Simulation summary

The reaction [C2H5O]* + Mo(CO)6 → [C2H5O]Mo(CO)5* + CO at a full inhibitor layer of ethanol (bound by EtOH + OH* → C2H5O* + H2O; 5.4 per nm²), less one molecule per cell, on amorphous Al$_{2}$O$_{3}$ with 7.2 OH per 100 Å² of surface (1.11 nm² supercell, gas pressure 10 Pa) was studied in transition-state theory on optB88-vdW//r2SCAN+rVV10 (remark: not checked against measurements; one patch of a glass that a learned potential made; the slab has a lower form; with estimated vibrations), where its base-10 logarithm of the per-site net rate in s⁻¹ at 150 °C, assuming no competing reactions equals -11.7, its base-10 logarithm of the per-site net rate in s⁻¹ at 250 °C, assuming no competing reactions equals -9.5 and its base-10 logarithm of the per-site net rate in s⁻¹ at 350 °C, assuming no competing reactions equals -8.0.
Within transition-state theory on rev-vdW-DF2//r2SCAN+rVV10, the reaction SiMe3Cl → SiC2H6* + CH3* + Cl* (SiMe3Cl = chlorotrimethylsilane) on Ru (0001), bare (1.01 nm² supercell, gas pressure 10 Pa) (remark: this method missed its lab check on sticking probabilities; other bonds change too; with estimated vibrations) is found to have a base-10 logarithm of the per-site net rate in s⁻¹ at 150 °C, assuming no competing reactions of 0.6, a base-10 logarithm of the per-site net rate in s⁻¹ at 250 °C, assuming no competing reactions of 0.5, a base-10 logarithm of the per-site net rate in s⁻¹ at 350 °C, assuming no competing reactions of 0.5 and a base-10 logarithm of the per-site net rate in s⁻¹ at 450 °C, assuming no competing reactions of 0.5.